First-principles data

Q: What does r2SCAN+rVV10 give for a-Sn–Ge–Sb–Te (15 at.% Sn, 22 at.% Ge, 27 at.% Sb and 36 at.% Te) (remark: a learned potential made the glass)?
A: The density is 5.902 g/cm³, the Young's modulus is 30.9 GPa, the mean coordination is 3.12, the mean bond length is 2.822 Å and the formation energy is 0.0244 eV/atom.

Task: estimate the r2SCAN+rVV10 result for amorphous tin zirconium silicon oxide (Zr/(Sn+Zr+Si) = 0.24, Si/(Sn+Zr+Si) = 0.15) (remark: a learned potential made the glass).
Answer: density 5.599 g/cm³, Young's modulus 107 GPa, mean coordination of the cations 5.72, mean bond length 2.042 Å and formation energy -2.34 eV/atom